Ti4PtZn in Cmmm by PET-OMAD-S (machine-learned potential) → shear modulus (Hill average) 55.92 GPa, Young's modulus (Hill average) 147.4 GPa, Poisson's ratio (Hill average) 0.318, longitudinal speed of sound in a polycrystal 5.113 km/s, transverse speed of sound in a polycrystal 2.641 km/s, elastic Debye temperature 352.3 K
Sc4PdPt3Zn2 in Cm by MACE-MPA-0 (machine-learned potential) → shear modulus (Hill average) 30.90 GPa, Young's modulus (Hill average) 84.58 GPa, highest zone-centre vibration of the computed cell 245.0 cm⁻¹, energy of mixing from Sc2Pd2Zn and Sc2Pt2Zn in the Immm structure -4.991 meV/atom, Poisson's ratio (Hill average) 0.369, longitudinal speed of sound in a polycrystal 4.049 km/s
Ca2MgS3 in P-3m1 by SevenNet-0 (machine-learned potential) → shear modulus (Hill average) 27.38 GPa, Young's modulus (Hill average) 71.89 GPa, elastic constant C11 97.89 GPa, elastic constant C12 49.38 GPa, elastic constant C13 44.12 GPa, elastic constant C33 105.2 GPa
La3Zn2Al in P4/mmm by SevenNet-l3i5 (machine-learned potential) → shear modulus (Hill average) 16.03 GPa, Young's modulus (Hill average) 43.20 GPa, elastic constant C11 54.26 GPa, elastic constant C12 42.76 GPa, elastic constant C13 43.33 GPa, elastic constant C33 57.18 GPa
Na4RaP2 in R-3m by PET-MAD-S 1.6+D3(BJ) (machine-learned potential) → shear modulus (Hill average) 22.53 GPa, Young's modulus (Hill average) 55.03 GPa, elastic constant C11 70.57 GPa, elastic constant C12 21.97 GPa, elastic constant C13 11.24 GPa, elastic constant C33 67.07 GPa
In4P2AsSb in P-42m by PET-OMAD-S (machine-learned potential) → shear modulus (Hill average) 25.57 GPa, Young's modulus (Hill average) 66.29 GPa, elastic constant C11 76.52 GPa, elastic constant C12 44.22 GPa, elastic constant C13 42.39 GPa, elastic constant C33 77.00 GPa
CoAu5 in Cmmm by EAM (force field) (remark: not the ground state; doubtful: it relaxed to a cell whose proportions differ from the given one's by over 8%) → shear modulus (Hill average) 36.18 GPa, Young's modulus (Hill average) 101.6 GPa, Poisson's ratio (Hill average) 0.404, longitudinal speed of sound in a polycrystal 3.524 km/s, transverse speed of sound in a polycrystal 1.415 km/s, elastic Debye temperature 189.4 K
RbTaO3 in Pm-3m by GGA-PBEsol → shear modulus (Hill average) 132.6 GPa, Young's modulus (Hill average) 326.3 GPa, elastic constant C11 435.7 GPa, elastic constant C12 84.92 GPa, elastic constant C44 109.8 GPa
Hg4Zn3Se2Te5 in R3m by GGA-PBEsol → shear modulus (Hill average) 16.73 GPa, Young's modulus (Hill average) 44.85 GPa, elastic constant C11 70.45 GPa, elastic constant C12 34.26 GPa, elastic constant C13 32.16 GPa, elastic constant C33 84.15 GPa
WRu2Cu in Cmcm by MACE-MPA-0 (machine-learned potential) → shear modulus (Hill average) 74.82 GPa, Young's modulus (Hill average) 206.3 GPa, Poisson's ratio (Hill average) 0.379, longitudinal speed of sound in a polycrystal 5.327 km/s, transverse speed of sound in a polycrystal 2.353 km/s, elastic Debye temperature 329.6 K
Y3In in P4/mmm by PET-OMat-S (machine-learned potential) → shear modulus (Hill average) 21.43 GPa, Young's modulus (Hill average) 55.25 GPa, elastic constant C11 66.03 GPa, elastic constant C12 22.09 GPa, elastic constant C13 40.97 GPa, elastic constant C33 54.02 GPa
In2Si2O7 (indium disilicate) in C2/m by r²SCAN → shear modulus (Hill average) 69.46 GPa, Young's modulus (Hill average) 183.6 GPa, Poisson's ratio (Hill average) 0.322, longitudinal speed of sound in a polycrystal 7.274 km/s, transverse speed of sound in a polycrystal 3.731 km/s, elastic Debye temperature 542.9 K
In4Al2NP5 in Pm by GFN1-xTB (tight binding) → shear modulus (Hill average) 26.91 GPa, Young's modulus (Hill average) 71.40 GPa, Poisson's ratio (Hill average) 0.326, Vickers hardness (empirical estimate) 4.064 GPa, longitudinal speed of sound in a polycrystal 5.049 km/s, transverse speed of sound in a polycrystal 2.563 km/s
MgSiF6 (magnesium hexafluorosilicate) in Fm-3m by PET-MAD-S 1.6 (machine-learned potential) → shear modulus (Hill average) 48.08 GPa, Young's modulus (Hill average) 122.8 GPa, elastic constant C11 220.8 GPa, elastic constant C12 26.86 GPa, elastic constant C44 28.81 GPa, Poisson's ratio (Hill average) 0.277
Al4NP2Bi in Pmm2 by PET-OMAD-S (machine-learned potential) → shear modulus (Hill average) 28.57 GPa, Young's modulus (Hill average) 76.79 GPa, Poisson's ratio (Hill average) 0.344, longitudinal speed of sound in a polycrystal 5.343 km/s, transverse speed of sound in a polycrystal 2.607 km/s, elastic Debye temperature 324.5 K
PbAs2Te4 in R-3m by optB88-vdW → shear modulus (Hill average) 22.91 GPa, Young's modulus (Hill average) 56.81 GPa, elastic constant C11 78.37 GPa, elastic constant C12 19.11 GPa, elastic constant C13 25.49 GPa
CdSn2I4Br2 in C2/m by rVV10 → shear modulus (Hill average) 7.42 GPa, Young's modulus (Hill average) 19.54 GPa, highest zone-centre vibration of the computed cell 137.9 cm⁻¹, Poisson's ratio (Hill average) 0.317
ordered CdSiAs0.5Sb1.5 in C2 by GGA-PBEsol → shear modulus (Hill average) 25.60 GPa, Young's modulus (Hill average) 66.40 GPa, highest zone-centre vibration of the computed cell 349.1 cm⁻¹, Poisson's ratio (Hill average) 0.297, longitudinal speed of sound in a polycrystal 4.081 km/s, transverse speed of sound in a polycrystal 2.193 km/s
Ti3Rh2NiGaAl2 in Amm2 by SevenNet-0 (machine-learned potential) → shear modulus (Hill average) 28.89 GPa, Young's modulus (Hill average) 81.31 GPa, Poisson's ratio (Hill average) 0.407, longitudinal speed of sound in a polycrystal 5.262 km/s, transverse speed of sound in a polycrystal 2.082 km/s, elastic Debye temperature 286.6 K
Sn3PbGe8 in Cm by MACE-MPA-0 (machine-learned potential) → shear modulus (Hill average) 20.64 GPa, Young's modulus (Hill average) 54.62 GPa, highest zone-centre vibration of the computed cell 234.7 cm⁻¹, energy of mixing from SnGe2 and PbGe2 in the Imma structure 8.688 meV/atom, Poisson's ratio (Hill average) 0.323, longitudinal speed of sound in a polycrystal 3.698 km/s
MnPt5 in Cmmm by PET-OMat-S (machine-learned potential) → shear modulus (Hill average) 62.18 GPa, Young's modulus (Hill average) 168.3 GPa, Poisson's ratio (Hill average) 0.353, longitudinal speed of sound in a polycrystal 3.836 km/s, transverse speed of sound in a polycrystal 1.828 km/s, elastic Debye temperature 246.4 K
WCoRu in Imm2 by PET-OMat-S (machine-learned potential) → shear modulus (Hill average) 92.10 GPa, Young's modulus (Hill average) 246.4 GPa, Poisson's ratio (Hill average) 0.338, longitudinal speed of sound in a polycrystal 5.182 km/s, transverse speed of sound in a polycrystal 2.564 km/s, elastic Debye temperature 359.1 K
Ca2ZnF6 in P-3m1 by PET-MAD-S 1.6 (machine-learned potential) → shear modulus (Hill average) 37.51 GPa, Young's modulus (Hill average) 100.0 GPa, elastic constant C11 134.0 GPa, elastic constant C12 72.73 GPa, elastic constant C13 81.95 GPa, elastic constant C33 169.6 GPa
ordered Mo0.5W0.5V4 in P-1 by PET-OMat-S (machine-learned potential) → shear modulus (Hill average) 27.44 GPa, Young's modulus (Hill average) 78.43 GPa, highest zone-centre vibration of the computed cell 249.7 cm⁻¹, energy of mixing from MoV4 and WV4 in the I4/m structure 0.431 meV/atom, Poisson's ratio (Hill average) 0.429, longitudinal speed of sound in a polycrystal 5.202 km/s